Computed values

Calculations on F4LaRb (R-3m) ((0001) in-plane biaxial strain of +1.6%) with GW (G0W0@PBE) (remark: doubtful) yield a calculated min. direct gap of 13.78 eV.
Calculations on Tl3BiCl6 (Fm-3m) with r2SCAN meta-GGA yield a calculated min. direct gap of 2.188 eV.
With HSE06@PBE, we obtain for ordered Ga0.5Al0.5N (P3m1) ((0001) in-plane biaxial strain of +2.4%) a calculated min. direct gap of 3.407 eV.
With GW (G0W0@PBEsol), we obtain for 4H-SiC (P63mc) (-1.6% uniaxial strain along [0001]) a calculated min. direct gap of 4.350 eV. Experimentally, unstrained SiC (3C, F-43m) has a smallest direct gap of 6.0 eV (298 K).